DFT results

compound	system	method	remark	ground-state QTAIM charge of Ru [e]
bare Ru(0001)	surface Ru atom (bonded to 9 Ru, and to Hf of the adsorbate; level with the adsorbate-free surface's top heavy atom) beside intact adsorbed HfCp2Cl2, coverage 0.99 per nm²	r2SCAN on r2SCAN+rVV10 geometries	partly dissociated, with a bond stretched by over 18%	-0.36